Simulation summary

silver hexaselenohypodiphosphate (Ag2PSe3) [P2_12_12_1] by DFT (r2SCAN) → electron mass parallel to the b-axis 0.42 m_0, a-axis electron effective mass 0.50 m_0, electron effective mass along the c axis 3.9 m_0
InIrCl6 [C2] by r²SCAN+rVV10 → effective electron mass at 6° to the [101] direction 1.1 m_0, electron mass parallel to the b-axis 4.6 m_0, effective electron mass at 4° to the [10−1] direction 15 m_0
C13H19N3S2 [P-1] by r²SCAN+rVV10 → effective electron mass at 2° to the a* axis 3.4 m_0, electron effective mass along the c axis 7.0 m_0, electron effective mass at 3° from the b axis 14 m_0
C16H15ClN2O [P-1] by r²SCAN+rVV10 → conduction-band effective mass along the [111] axis 1.2 m_0, effective electron mass at 10° to the [1−11] direction 21 m_0
Cu2HfS3 [P2_1/m] by DFT (r2SCAN) → electron mass parallel to the b-axis 0.45 m_0, effective electron mass at 26° to the a* axis 2.2 m_0, effective electron mass at 4° to the [10−1] direction 19 m_0
InF2 [C2/m] by DFT (r2SCAN) → effective electron mass at 16° to the [101] direction 0.45 m_0, electron mass parallel to the b-axis 0.62 m_0, effective electron mass at 15° to the [10−1] direction 0.75 m_0
CsAgH2Cl4 [I222] by r²SCAN+rVV10 → a-axis electron effective mass 0.44 m_0, electron effective mass along the c axis 0.50 m_0, electron mass parallel to the b-axis 0.55 m_0
Bi2V3(PO4)6 [P1] by r²SCAN+U → electron effective mass at 24° from c* 21 m_0, me* (25° from [100]) 44 m_0
Rb3PaSe4 [Cmmm] by r²SCAN+rVV10 → electron effective mass along the c axis 2.8 m_0
Sr3C3Te [P-6m2] by DFT (r2SCAN) → mn* parallel to the (001) plane 1.9 m_0, electron effective mass along the c axis 0.61 m_0
ZnVMoO4 [C2/c] by r²SCAN+U → me* (9° from [100]) 2.0 m_0, electron mass parallel to the b-axis 2.1 m_0, electron effective mass at 9° from c* 11 m_0
Ca2ZrSnN4 [P2/m] by DFT (r2SCAN) → me* (4° from [100]) 0.25 m_0, electron mass parallel to the b-axis 0.63 m_0, electron effective mass at 4° from c* 0.85 m_0